DFT results

tantalum vanadium carbide (Ta4VC5) [#166] / PET-OMat-S (machine-learned potential) / shear modulus (Hill average) 183.1 GPa / Young's modulus (Hill average) 458.4 GPa / elastic constant C11 537.9 GPa / elastic constant C12 180.4 GPa / elastic constant C13 205.4 GPa / elastic constant C33 510.4 GPa